Simulation summary

[r2SCAN+rVV10] Rb3Ac3ThSe8 [R-3m]: average volume per atom = 37.6 Å^3/atom
[r2SCAN+rVV10] monoclinic TiK2Sb2Se6 [C2/m]: average volume per atom = 28.8 Å^3/atom
[r²SCAN] tetragonal Sn2La5Sb [I4/mcm]: average volume per atom = 33.5 Å^3/atom
[r2SCAN+U] orthorhombic Fe3NaO5 [Pnnm]: average volume per atom = 10.8 Å^3/atom